DFT results

Calculations on monoclinic Ba3B2S6 in C2/m with r2SCAN+rVV10 yield an out-of-plane (⊥ ab) electron effective mass m* of 0.75 m0, an electron effective mass along [100] of 0.97 m0 and an effective mass of electrons along the crystallographic b axis of 1.2 m0. Calculations on orthorhombic BaPbO3 with DFT (r2SCAN) yield an electron effective mass along [100] of 0.45 m0, an effective electron mass in the c direction of 0.50 m0 and an effective mass of electrons along the crystallographic b axis of 0.66 m0. Calculations on tetragonal AgMn2InS4 in I-42m with DFT (r2SCAN) yield an electron effective mass in the ab plane of 0.34 m0 and an effective electron mass in the c direction of 0.39 m0. Calculations on rhombohedral Cs4BaV6O18 in R3c with DFT (r2SCAN) yield an electron effective mass in the ab plane of 7.6 m0 and an effective electron mass in the c direction of 6.2 m0. Calculations on orthorhombic LiAlS3O6Cl4 in Pnma with r2SCAN+rVV10 yield an electron effective mass along [100] of 9.7 m0, an effective mass of electrons along the crystallographic b axis of 14 m0 and an effective electron mass in the c direction of 34 m0. With DFT (r2SCAN), we obtain for monoclinic Cs3RbMg2Pb2 in Pm an effective mass of electrons along the crystallographic b axis of 0.14 m0, an electron effective mass along [100] of 0.16 m0 and an out-of-plane (⊥ ab) electron effective mass m* of 0.19 m0. Calculations on monoclinic V3Cl8 in C2/m with r2SCAN+U+rVV10 yield an effective mass of electrons along the crystallographic b axis of 4.2 m0 and an electron effective mass along [100] of 5.5 m0. Calculations on monoclinic IrV3O9 in C2/c with r2SCAN+U yield a m_e* along [10−1] of 1.6 m0, an effective mass of electrons along the crystallographic b axis of 3.2 m0 and an electron effective mass along an axis tilted 22 degrees from [101] of 5.2 m0. Calculations on monoclinic Na3Ni2OsO6 in C2/m with r2SCAN+U yield an electron effective mass along [100] of 0.94 m0 and an effective mass of electrons along the crystallographic b axis of 0.95 m0. With r2SCAN+rVV10, we obtain for triclinic C14H12Cl2O2 in P-1 an electron effective mass along [100] of 2.7 m0 and an electron effective mass m_e* at 3° from the (001) normal of 36 m0. Calculations on monoclinic BaV2TeO8 in C2/m with DFT (r2SCAN) yield an effective mass of electrons along the crystallographic b axis of 0.67 m0, an electron effective mass along a direction 4° from [100] of 1.1 m0 and an electron effective mass m_e* at 4° from the (001) normal of 5.5 m0. Calculations on monoclinic InGaSe3 in P21/m with r2SCAN+rVV10 yield an effective mass of electrons along the crystallographic b axis of 0.20 m0, an electron effective mass at 10° from the normal to the bc plane of 0.52 m0 and an electron effective mass at 10° from the c axis of 0.74 m0. Calculations on monoclinic Hg3VS2F6 in C2/m with r2SCAN+U+rVV10 yield an effective mass of electrons along the crystallographic b axis of 4.0 m0, an electron effective mass at 3° from the c axis of 6.7 m0 and an electron effective mass at 3° from the normal to the bc plane of 11 m0. Calculations on orthorhombic MnInGaO4 in Imma with r2SCAN+U yield an electron effective mass along [100] of 0.25 m0, an effective electron mass in the c direction of 0.26 m0 and an effective mass of electrons along the crystallographic b axis of 0.27 m0. With DFT (r2SCAN), we obtain for hexagonal Ba3CaRu2O9 in P63/mmc an electron effective mass in the ab plane of 2.4 m0. With DFT (r2SCAN), we obtain for orthorhombic Li2CaNb2O7 in Imm2 an effective electron mass in the c direction of 0.48 m0 and an electron effective mass along [100] of 0.77 m0. With DFT (r2SCAN), we obtain for monoclinic Na2Ag2NpSe4 in C2/m an effective mass of electrons along the crystallographic b axis of 4.2 m0, an electron effective mass at 15° from the normal to the bc plane of 5.9 m0 and an electron effective mass at 15° from the c axis of 11 m0. With DFT (r2SCAN), we obtain for monoclinic Ca9CdO10 in C2/m a m_e* along [10−1] of 0.48 m0, a m_e* along [101] of 0.52 m0 and an effective mass of electrons along the crystallographic b axis of 0.58 m0. Calculations on rhombohedral CsRb2Np3S8 in R3m with r2SCAN+rVV10 yield an electron effective mass in the ab plane of 4.0 m0. With r2SCAN+rVV10, we obtain for monoclinic SrCa2Sn3Te6 in C2/m an effective mass of electrons along the crystallographic b axis of 0.22 m0, an electron effective mass along an axis tilted 24 degrees from [101] of 0.23 m0 and an electron effective mass along an axis tilted 18 degrees from [10−1] of 1.5 m0. Calculations on rhombohedral CsK2ScCl6 in R3 with r2SCAN+rVV10 yield an effective electron mass in the c direction of 22 m0. Calculations on monoclinic Tl2CeAg2Te4 in C2/m with r2SCAN+rVV10 yield an effective mass of electrons along the crystallographic b axis of 12 m0. With DFT (r2SCAN), we obtain for rhombohedral Tl2CaSnO6 in R3 an electron effective mass in the ab plane of 0.25 m0 and an effective electron mass in the c direction of 0.27 m0. With DFT (r2SCAN), we obtain for orthorhombic Ca4Ta2O9 in Pbcn an effective electron mass in the c direction of 3.6 m0, an electron effective mass along [100] of 5.3 m0 and an effective mass of electrons along the crystallographic b axis of 5.7 m0.